Computed values

r²SCAN predicts that an O atom (bonded to 1 In and 2 Ga; 3.60 Å from the defect) at an O vacancy (charge 0; the missing O was bonded to 1 In and 2 Ga; nearest metals Ga at 1.6 Å, Ga at 1.6 Å, In at 2.3 Å, Ga at 3.5 Å and Ga at 3.8 Å) in a-In–Ga–Zn–O with cation ratio In:Ga:Zn = 2:3:1 (remark: not checked against measurements; a learned potential made the glass; with the core hole its sign may differ) has an initial-state O 1s binding-energy shift (relative to its element's mean in the defect-free film) of -0.21 eV and an initial-state O 1s binding-energy shift (relative to the same atom without the defect) of 0.01 eV. r²SCAN gives an O atom (bonded to 1 Ga and 2 Zn; 3.19 Å from the defect) at interstitial H (charge +1; as a hydroxyl; nearest metals Ga at 2.2 Å, Ga at 2.4 Å, Zn at 2.5 Å, Zn at 2.7 Å and Zn at 2.9 Å) in amorphous Ga-Zn oxide (Ga:Zn = 1:2) (remark: not checked against measurements; a learned potential made the glass; without the cell's charged background, about 0.2 eV higher per unit of positive charge; with the core hole its sign may differ) an initial-state O 1s binding-energy shift (relative to its element's mean in the defect-free film) of 0.27 eV and an initial-state O 1s binding-energy shift (relative to the same atom without the defect) of 0.07 eV. r²SCAN predicts that an O atom (bonded to 3 Ga; 2.82 Å from the defect) at an O vacancy holding one H (charge -1; as H on metal; the missing O was bonded to 3 Ga; nearest metals Ga at 1.8 Å, Ga at 1.8 Å, Ga at 2.6 Å, Ga at 3.4 Å and Ga at 3.5 Å) in amorphous In-Ga mixed oxide with a molar In-to-Ga ratio of 1:5 (remark: not checked against measurements; a learned potential made the glass; metals trap two of the electrons, and in HSE06 such forms are almost never as stable as charge +1; includes a lasting rearrangement of the glass; without the cell's charged background, about 0.2 eV higher per unit of positive charge; with the core hole its sign may differ) has an initial-state O 1s binding-energy shift (relative to its element's mean in the defect-free film) of 0.35 eV and an initial-state O 1s binding-energy shift (relative to the same atom without the defect) of 0.03 eV. r²SCAN predicts that an O atom (bonded to 1 In and 2 Zn; 1.56 Å from the defect) at interstitial H (charge -1; as a hydroxyl; nearest metals Zn at 2.2 Å, In at 2.4 Å, Zn at 2.4 Å, Zn at 2.7 Å and Zn at 3.0 Å) in a-In–Ga–Zn–O with cation ratio In:Ga:Zn = 1:1:2 (remark: not checked against measurements; a learned potential made the glass; it may ionize in a larger cell; metals trap two of the electrons, and in HSE06 such forms are almost never as stable as charge +1; without the cell's charged background, about 0.2 eV higher per unit of positive charge; with the core hole its sign may differ) has an initial-state O 1s binding-energy shift (relative to its element's mean in the defect-free film) of -0.64 eV and an initial-state O 1s binding-energy shift (relative to the same atom without the defect) of -0.09 eV. r²SCAN gives an O atom (bonded to 2 In and 1 Ga; 2.60 Å from the defect) at an O vacancy with one H 3.3 Å away (charge -1; as H on metal; the missing O was bonded to 3 In and 1 Zn; the metals nearest to the vacant site are In at 1.7 Å, In at 2.1 Å, In at 2.5 Å, In at 2.7 Å and Zn at 3.7 Å) in a-In–Ga–Zn–O with cation ratio In:Ga:Zn = 3:1:2 (remark: not checked against measurements; a learned potential made the glass; it may ionize in a larger cell; metals trap two of the electrons, and in HSE06 such forms are almost never as stable as charge +1; without the cell's charged background, about 0.2 eV higher per unit of positive charge; with the core hole its sign may differ) an initial-state O 1s binding-energy shift (relative to its element's mean in the defect-free film) of -0.49 eV and an initial-state O 1s binding-energy shift (relative to the same atom without the defect) of 0.11 eV. r²SCAN predicts that an O atom (bonded to 1 In and 3 Zn; 2.96 Å from the defect) (the lower in shift of 2 such) at an O vacancy (charge +2; the missing O was bonded to 2 In and 2 Zn; nearest metals Zn at 2.3 Å, Zn at 2.4 Å, In at 2.4 Å, In at 2.7 Å and Zn at 2.9 Å) in amorphous In-Zn mixed oxide with a molar In-to-Zn ratio of 1:5 (remark: not checked against measurements; a learned potential made the glass; without the cell's charged background, about 0.2 eV higher per unit of positive charge; with the core hole its sign may differ) has an initial-state O 1s binding-energy shift (relative to its element's mean in the defect-free film) of 0.03 eV and an initial-state O 1s binding-energy shift (relative to the same atom without the defect) of 0.20 eV. r²SCAN predicts that an O atom (bonded to 4 In; 2.58 Å from the defect) at an O vacancy holding one H (charge +1; as H on metal; the missing O was bonded to 3 In and 1 Ga; nearest metals In at 2.2 Å, In at 2.2 Å, In at 2.2 Å, Ga at 2.3 Å and Ga at 4.0 Å) in amorphous In-Ga mixed oxide with a molar In-to-Ga ratio of 2:1 (remark: not checked against measurements; a learned potential made the glass; without the cell's charged background, about 0.2 eV higher per unit of positive charge; with the core hole its sign may differ) has an initial-state O 1s binding-energy shift (relative to its element's mean in the defect-free film) of -0.08 eV and an initial-state O 1s binding-energy shift (relative to the same atom without the defect) of 0.12 eV. r²SCAN gives an O atom (bonded to 2 In and 2 Zn; 3.78 Å from the defect) at interstitial H (charge -1; as a hydroxyl; nearest metals In at 2.5 Å, In at 2.7 Å, In at 2.8 Å, In at 2.8 Å and In at 3.1 Å) in amorphous In-Zn mixed oxide with a molar In-to-Zn ratio of 1:1 (remark: not checked against measurements; a learned potential made the glass; it may ionize in a larger cell; metals trap two of the electrons, and in HSE06 such forms are almost never as stable as charge +1; without the cell's charged background, about 0.2 eV higher per unit of positive charge; with the core hole its sign may differ) an initial-state O 1s binding-energy shift (relative to its element's mean in the defect-free film) of -0.24 eV and an initial-state O 1s binding-energy shift (relative to the same atom without the defect) of -0.44 eV. r²SCAN gives an O atom (bonded to 2 In and 1 Ga; 3.98 Å from the defect) at an O vacancy holding one H (charge -1; as H on metal; the missing O was bonded to 3 In and 1 Ga; nearest metals Ga at 1.8 Å, In at 2.2 Å, In at 2.4 Å, In at 2.5 Å and Ga at 3.4 Å) in amorphous In-Ga-Zn oxide (In:Ga:Zn = 2:1:2) (remark: not checked against measurements; a learned potential made the glass; it may ionize in a larger cell; metals trap two of the electrons, and in HSE06 such forms are almost never as stable as charge +1; without the cell's charged background, about 0.2 eV higher per unit of positive charge; with the core hole its sign may differ) an initial-state O 1s binding-energy shift (relative to its element's mean in the defect-free film) of -0.36 eV and an initial-state O 1s binding-energy shift (relative to the same atom without the defect) of 0.15 eV. r²SCAN gives an O atom (bonded to 4 In; 1.73 Å from the defect) at an O vacancy (charge +2; the missing O was bonded to 4 In; nearest metals In at 2.1 Å, In at 2.3 Å, In at 2.6 Å, In at 2.7 Å and In at 3.3 Å) in amorphous In2O3 (remark: not checked against measurements; a learned potential made the glass; without the cell's charged background, about 0.2 eV higher per unit of positive charge; with the core hole its sign may differ) an initial-state O 1s binding-energy shift (relative to its element's mean in the defect-free film) of 0.12 eV and an initial-state O 1s binding-energy shift (relative to the same atom without the defect) of 0.42 eV. r²SCAN gives an O atom (bonded to 3 In and 1 Ga; 3.01 Å from the defect) at an O vacancy (charge 0; the missing O was bonded to 2 In and 2 Ga; nearest metals Ga at 1.7 Å, In at 2.3 Å, Ga at 2.4 Å, In at 2.5 Å and Ga at 3.5 Å) in amorphous In-Ga mixed oxide with a molar In-to-Ga ratio of 3:1 (remark: not checked against measurements; a learned potential made the glass; the structure isn't a minimum in HSE06; it may ionize in a larger cell; with the core hole its sign may differ) an initial-state O 1s binding-energy shift (relative to its element's mean in the defect-free film) of 0.15 eV and an initial-state O 1s binding-energy shift (relative to the same atom without the defect) of 0.18 eV. r²SCAN gives an O atom (bonded to 2 In and 1 Zn; 3.46 Å from the defect) at an O vacancy holding two H (charge +2; as one H on metal and a hydroxyl; the missing O was bonded to 1 Ga and 3 Zn; nearest metals Zn at 1.9 Å, Zn at 2.0 Å, Zn at 2.3 Å, Ga at 3.1 Å and Zn at 3.4 Å) in a-In–Ga–Zn–O with cation ratio In:Ga:Zn = 2:1:3 (remark: not checked against measurements; a learned potential made the glass; without the cell's charged background, about 0.2 eV higher per unit of positive charge; with the core hole its sign may differ) an initial-state O 1s binding-energy shift (relative to its element's mean in the defect-free film) of -0.09 eV and an initial-state O 1s binding-energy shift (relative to the same atom without the defect) of 0.40 eV.